Compound	Space group	Functional	Remark	Alloy formation enthalpy from the P4/mmm parent compounds PdTl6 and NiTl6 [meV atom⁻¹]
NiPdTl12	I4/mmm	vdW-DF3-opt2	doubtful: the cell and its end members may not have kept one structure	0.258